1. PbLa3BiO8S3 in Cc: an optimally tuned hybrid (PBE-based) tuned short-range Hartree–Fock exchange fraction 20.8 %, Wannier spread Ω of the orbital used for tuning 2.35 Å²
2. HfTe3 in Pmmn: rev-vdW-DF2 V/N 29 A^3/atom
3. Na2KBP2 in C2/m: a fit to the RPA's screening (on r2SCAN's bands) reciprocal screening length 1.09 Å⁻¹
4. AlLuGeO5 in Pbam: DFT-r2SCAN m_e* 0.47 mₑ
5. BiI3 in Pnma: r2SCAN+D4 ΔE_f -0.5 eV per atom [experiment: BiI3 (R-3): formation enthalpy = -150 kJ/mol (298 K)]
6. TiNa5N3 in P-62m: DFT-r2SCAN V/N 16 A^3/atom
7. Zn2PoO3Cl2 in P21/m: r2SCAN+rVV10 ΔE_f -1.4 eV per atom
8. ZnHgCl4 in P-42c: DD-r2SCANH with spin-orbit coupling bandgap difference (lowest direct − fundamental, DD-r2SCANH) 0.00 eV
9. Al2SrAs2 in R-3m: r2SCAN+rVV10 m_e* 0.34 mₑ
10. PbSrCs2F6 in Pc: at 0 K, r2SCAN maximum clamped Pockels coefficient r^S 6.16 pm/V, n³r^S in the optimum orientation 24.2 pm/V, maximum clamped n³r/ε (ε along the applied field) 1.92 pm/V
11. Th2YO in P-3m1: DFT-r2SCAN total magnetic moment per atom 0.1 μB/atom
12. VMo2Re in Fm-3m: DFT-PBEsol minimum eigenvalue of the electron-phonon resistivity tensor ρ_e-ph at 300 K 8.43 μΩ cm, ratio of the resistivity along the least conductive direction to that along the most conductive 1.00, resistivity of a square wire of width 8 nm at 300 K 18.7 μΩ cm
13. AlLa2SiH3 in Pm: DFT-r2SCAN ΔE_f -0.7 eV per atom
14. ScTlBr2F2 in P4/mmm: DFT-r2SCAN ρ_calc 5.00 g cm⁻³
15. NaKCl2 in I41/amd: DFT-HSE06 theoretical minimum vertical gap between the valence and conduction bands 6.45 eV
16. ReGaSi in P4/nmm: DFT-r2SCAN theoretical VBM–CBM gap 0.3 eV
17. Hf2MgCaN4 in R-3m: DFT-r2SCAN ρ_calc 8.19 g cm⁻³, decomposition energy ΔE_d (compound minus competing phases) 15 meV per atom, crystal binding energy relative to isolated atoms 6.19 eV per atom
18. Hg2MgSr in Fm-3m: DFT-PBEsol ρ_calc 8.48 g cm⁻³, density of states at the Fermi level 0.58 per eV per atom
19. LaThN2Br in P3m1: r2SCAN+rVV10 V/N 22 A^3/atom
20. Ge2Te3I4 in P-3m1: r2SCAN+D4 m_e* 0.24 mₑ
21. Be3SrO4 in P-62c: r2SCAN, averaged at 300 K mean hole effective mass m_h* 2.00 mₑ
22. ScKS2 in R-3m: DFT-HSE06 theoretical VBM–CBM gap 2.8 eV
23. tetragonal rutile SnO2: DFT-r2SCAN ρ_calc 6.90 g cm⁻³, crystal binding energy relative to isolated atoms 4.85 eV per atom [experiment: density = 6.95 g/cm³ (cassiterite, single crystal), cohesive energy = 4.77 eV per atom (tetragonal, atomization enthalpy at 298 K, thermochemical cycle)]
24. HfLu2Se4 in Cmmm: r2SCAN+rVV10 photon-energy span of the hyperbolic band 0.19 eV, C* 18, L* 48, a* 10, CIELAB yellow-blue coordinate b* -16, lowest plasma energy E_p over electric-field directions 3.67 eV